Computed values

Compound & Symmetry & Case & Theory & Remark & Result \\
\hline
rhombohedral HgGeF₆ & R3̄, rhombohedral & point defect Ag(Hg), 1-in-4 replacement & PBEsol+SOC & - & total magnetic moment per cell 0.985 μB; maximum site-projected spin moment 0.579 μB; maximum absolute site-resolved orbital moment m_orb 0.161 μB \\
tetragonal Ag₂CuAsSe₄ & I4̄, tetragonal & point defect Sn(As), 1-in-5 replacement & HSE06 & - & calculated largest eigenvalue gap in the neighborhood of the Fermi level 0.531 eV; calculated HOMO-LUMO gap 0.000 eV \\
ScMn3Ni8 & P3m1 & - & PBEsol+DMFT & - & long-time d-shell moment in the paramagnet (maximum over sites) 3.738 μB; maximum equal-time d-shell moment 3.856 μB \\
tetragonal Pd₅CuSe₈ & I4̄m2, tetragonal & point defect V(Se)⁰ (next to 1 Cu and 3 Pd), relative to the pure elements, supercell of 28 atoms & PET-MAD-S 1.6 (machine-learned potential) & - & energy of formation 1.13 eV \\
triclinic MnBiVO₅ & P1̄, triclinic & - & PBEsol+DMFT & - & long-time d-shell moment in the paramagnet (maximum over sites) 4.822 μB; maximum equal-time d-shell moment 4.841 μB \\
tetragonal U₂W(100) slab & I4/mmm, tetragonal & slab thickness = 5.1 Å & PBEsol+D3(BJ) & - & density of electronic states g(E) within roughly 0.2 eV on either side of the Fermi level 2.991 states/eV per atom \\
RuRhAlSi & F-43m & - & r2SCAN & - & formation energy from the elements -0.85 eV/atom \\
monoclinic ordered In₀.₁₂₅Ga₀.₈₇₅P₀.₆₂₅As₀.₃₇₅ & Cm, monoclinic & - & r2SCAN & - & formation energy from the elements -0.47 eV/atom \\
hexagonal CoNiGe(101̄0) slab & P6̄2m, hexagonal & slab thickness = 17.1 Å & r2SCAN & - & surface energy 1.29 J/m^2 \\
trigonal ordered ZrTa₀.₅Nb₀.₅Te₄ & P3̄m1, trigonal & point defect Sb(Te) (site 1 of 4), 1-in-24 replacement & rVV10 & - & density of electronic states g(E) within roughly 0.4 eV on either side of the Fermi level 0.541 states/eV per atom \\
tetragonal ordered Hf₀.₆Zr₀.₄C(110) slab & I4/mmm, tetragonal & slab thickness = 6.9 Å & PBEsol & - & vacuum work function 3.95 eV \\
tetragonal CaNiSb₂(100) slab & P4/nmm, tetragonal & slab thickness = 8.6 Å & HISS & doubtful: it includes the strain energy of another functional's geometry & surface energy 0.55 J/m^2 \\
ε-dititanium nitride & - & vanadium incorporated on the Ti sublattice, 6.25% V substitution & HSE12 & - & density of electronic states g(E) within roughly 0.4 eV on either side of the Fermi level 0.307 states/eV per atom \\
hexagonal ScPdGa & P6̄m2, hexagonal & - & MACE-MPA-0 (machine-learned potential) & - & G_Hill 30.84 GPa; VRH Young's modulus 83.27 GPa; C11 169.0 GPa; C12 118.4 GPa; C13 50.67 GPa; C33 109.6 GPa \\
monoclinic ordered Ga₀.₅Al₀.₅P₀.₅As₀.₅ & Cm, monoclinic & - & PET-OMAD-S (machine-learned potential) & - & atomic volume 21.5 Å3/atom \\
rhombohedral Ca₂RhPt₃ & R3̄m, rhombohedral & point defect Au(Pt), 1-in-12 replacement & r²SCAN+D3(BJ) & - & density of electronic states g(E) within roughly 0.4 eV on either side of the Fermi level 0.506 states/eV per atom \\
tetragonal Zn₂PBr & I4̄2d, tetragonal & point defect Sb(P), 1-in-10 replacement & HSE06 & - & calculated largest eigenvalue gap in the neighborhood of the Fermi level 2.478 eV; calculated HOMO-LUMO gap 2.478 eV \\
monoclinic ordered Ga₀.₅Al₀.₅Sb₀.₇₅P₀.₂₅ & Pm, monoclinic & - & LDA & - & ΔH_mix relative to GaAlSb₂ (R3m) and GaAlP₂ (R3m) 40.25 meV per atom \\
orthorhombic SrCa₂Te₃(001) slab & Immm, orthorhombic & slab thickness = 20.4 Å & r²SCAN+D3(BJ) & - & CBM depth below vacuum 2.99 eV \\
cubic Cs₂OsCl₆ (caesium hexachloroosmate) & Fm3̄m, cubic & (110) surface, slab thickness = 10.8 Å & TASK & - & CBM depth below vacuum 5.06 eV \\
cubic Sr₂RuH₆ & Fm3̄m, cubic & - & r2SCAN & - & bulk modulus 53 GPa \\
CaAu8Al4 & C2/m & neutral Al vacancy, 26-atom cell & HSE06 & - & density of electronic states g(E) within roughly 0.4 eV on either side of the Fermi level 0.295 states/eV per atom \\
PdZrAs2 & P4/nmm & (100) surface, 3.9 Å film & optB88-vdW & doubtful: it includes the strain energy of another functional's geometry & surface energy 1.11 J/m^2 \\
hexagonal TiMoSSe₃ & P6̄m2, hexagonal & - & r²SCAN+D3(BJ) & - & length of lattice vector a 3.353 Å; unit-cell edge length c 25.31 Å \\